MgRh5P [P4/mmm]
functional: LAK
remark: doubtful: it includes the strain energy of another functional's geometry
heat of formation: -0.41 eV per atom

TaReTe4 [Pmmn]
functional: r2SCAN+rVV10
heat of formation: -0.25 eV per atom

ordered W0.75Mo0.25SeTe [Cm]
functional: rev-vdW-DF2
heat of formation: -0.33 eV per atom

B1 HfN
functional: r2SCAN
heat of formation: -1.99 eV per atom
observed: formation enthalpy = -373.6 kJ/mol (cubic, 298 K)